First-principles data

CdTe (cadmium telluride), P dopant on a Cd site by HSE => ZPL (h⁺ capture at q = 0) 1.16 eV, relaxation energy for hole capture in charge state 0 0.81 eV, ⟨ħω⟩ (h⁺ capture, initial q = 0) 16 meV, lower bound on the electron–phonon coupling strength (Huang–Rhys S) for hole capture at defect charge 0 51.6, classical hole capture barrier (q = 0) 0.04 eV
ordered Mg0.25Zn0.75Se in #215, Ni interstitial, atomically ordered alloy by HSE (remark: a lower state may be missing; this method missed its lab check on levels) => ZPL (h⁺ capture at q = 0) 2.12 eV, relaxation energy for hole capture in charge state 0 0.47 eV, ⟨ħω⟩ (h⁺ capture, initial q = 0) 22 meV, lower bound on the electron–phonon coupling strength (Huang–Rhys S) for hole capture at defect charge 0 21.5, classical hole capture barrier (q = 0) 1.44 eV, luminescence band maximum for radiative capture of a hole by the defect with charge 0 1.65 eV
ordered AlSb0.75As0.25 in #215, Zr dopant on an Al site, atomically ordered alloy by r2SCAN+rVV10 with HSE06 band edges + a polaron self-interaction correction (remark: this method missed its lab check on levels) => ZPL (h⁺ capture at q = 0) 0.97 eV, relaxation energy for hole capture in charge state 0 0.08 eV, PL band width W(300 K) for hole capture by the 0 state 0.15 eV
MgZnSe2 in P-4m2, Sn on Zn's site, an ordered alloy by DD-RSH-CAM => ZPL position for electron capture by a center of charge +2 1.92 eV, structural relaxation energy after a defect of charge +2 captures an electron 0.62 eV, ⟨ħω⟩ (e⁻ capture, initial q = +2) 27 meV, HR factor S, lower limit (e⁻ capture, charge state +2) 23.1, classical ΔE_b for nonradiative electron capture at charge +2 0.69 eV, E_em (radiative e⁻ capture, initial charge +2) 1.30 eV